First-principles data

Experimentally, Sb2Se3 (Pnma) has a smallest direct gap of 1.17 eV (orthorhombic, 298 K). Sb2Se3 (space group Pnma) was studied in PBE+D3(BJ), where its theoretical smallest direct gap equals 0.814 eV.
Within HSE06@PBE, WSnO5 (space group I4mm, No. 107) is found to have a theoretical smallest direct gap of 4.229 eV.
Within HSE06, SnTi2PbO6 (space group P4/mmm, No. 123) is found to have a theoretical smallest direct gap of 2.258 eV.
Within HSEsol, SnTiPbBaO6 (space group F-43m, No. 216) (uniaxial [001] strain of +2.4%, laterally clamped) is found to have a theoretical smallest direct gap of 4.006 eV.